Calculated properties

r²SCAN+rVV10 gives Cs2RbLaCl6 (space group C2/m) an energy of formation of -2.53 eV/atom.
DFT-r2SCAN gives Hf2ZrPd4As4 (space group Pm) an energy of formation of -0.88 eV/atom.
DFT-r2SCAN gives AgCoIO6 (space group C2) an energy of formation of -0.55 eV/atom.
DFT-r2SCAN predicts that Ag4Zn7Al (space group Cm) has an energy of formation of 0.01 eV/atom.
DFT-r2SCAN predicts that Pd3Cu3Zn2 (space group Pmmm) has an energy of formation of -0.32 eV/atom.
r²SCAN+rVV10 gives calcium lanthanum sulfide (CaLa2S4) (space group Pnma) an energy of formation of -2.42 eV/atom.
r²SCAN+rVV10 predicts that RbScGeBr6 (space group P312) has an energy of formation of -1.50 eV/atom.
DFT-r2SCAN gives Sr6CuZn (space group Amm2) an energy of formation of -0.01 eV/atom.
DFT-r2SCAN predicts that HfSnAs2 (space group P-6m2) has an energy of formation of -0.54 eV/atom.
r²SCAN+U gives Ag2NiPO4 (space group Pmn21) an energy of formation of -1.33 eV/atom.
DFT-r2SCAN gives BaPtO3 (space group C2/m) an energy of formation of -1.71 eV/atom.
DFT-r2SCAN gives AcCO (space group C2/m) an energy of formation of -2.09 eV/atom.